First-principles data

crystal & symmetry & case & functional & remark & formation energy [eV] \\
\hline
H4 K1 Mg1 Rb1 & I4mm & K_i⁰, 63-atom supercell, elemental reference states & HSE06 & doubtful: it includes the strain energy of another functional's geometry & 3.34 \\
Al2 Ga3 In1 Sb6 & C2 & Al_Ga⁰ (site 2 of 3), 36-atom supercell, elemental reference states & MACE-MPA-0 (machine-learned potential) & - & 0.00 \\
Ga4 Mg3 Zn1 & P-1 & Zn_Ga⁰, 32-atom supercell, elemental reference states & r2SCAN & - & -0.02 \\
Ba1 In2 Pt1 Rh1 & P4/nmm & V_Rh⁰, 30-atom supercell, elemental reference states & HSE06 & doubtful: it includes the strain energy of another functional's geometry & 0.99 \\